Computed values

formula  space group  system  functional  remark  calculated band gap Eg [eV]
BeCu2SiS4  I-42m, tetragonal  -  DD-r²SCANH  -  2.93
Ta5W  P-3m1, trigonal  at 4 GPa  r²SCAN  -  0.00
InAl2GaAs2Sb2  Pm, monoclinic  +0.75% (010) biaxial strain  GGA-PBEsol  -  0.00
FeGa2Se4  P-42m, tetragonal  -  LDA  not the ground state  0.00
CdZn3GeO6  R3m  -  HSE06  -  1.42
Ni2AuZn  Cmmm, orthorhombic  -  PBEsol+DMFT  -  0.00
CaGeO  P4/nmm, tetragonal  cell parameters taken from CaGeN  GGA-PBEsol  -  0.00
CsGaAsH  P3m1, trigonal  -  M06  -  2.17
Zr3S5Te  P3m1, trigonal  [11-20] axis strained uniaxially by +3%  BEEF-vdW  -  0.00
CsBrF2  R-3m  -  DD-RSH-CAM  -  8.32
BaSr2S3  Immm, orthorhombic  -  HSE06  -  2.52
RuSn2  I4/mcm, tetragonal  +2% (110) biaxial strain  BEEF-vdW  -  0.00